DFT results

TS for the homogeneous vapor-phase exchange of ligands that converts WH2(O)F2 and BH3 into WH3(O)F and BH2F, S = 0 pathway, step 2 of 2; ωB97X-D3(BJ); scissile W–F bond distance 2.15 Å; bond order (Mayer) of the W–F bond broken on going from reactants to products 0.34; scissile B–H bond distance 1.34 Å; bond order (Mayer) of the B–H bond broken on going from reactants to products 0.50; separation of the tungsten and hydrogen atoms between which the reaction forms a bond 1.84 Å; Mayer bond order of the W–H bond formed in the reaction 0.45
the gas-phase ligand exchange WO(CH3)F3 + Al(CH3)3 → WO(CH3)2F2 + Al(CH3)2F; ωB97X-D3(BJ); bond length r(W–F) (reactant 1, reacting bond) 1.86 Å; W-F Mayer BO (reacting bond, reactant 1) 1.01; W Hirshfeld charge (first reactant) 0.92 e; Al–C bond length (reacting bond, second reactant) 1.96 Å; Mayer bond order of the second reactant's reacting aluminum–carbon bond 1.05; Hirshfeld charge of the aluminum atom in the second reactant 0.59 e
the transition state of the gas-phase abstraction WF6 + GeH3 → WF5 + GeH3F, doublet path; ωB97X-D3(BJ); r_W–F (breaking bond) 1.86 Å; Mayer bond order of the scissile tungsten–fluorine bond 0.95; forming Ge–F bond length 2.77 Å; Mayer bond order of the forming Ge-F bond 0.07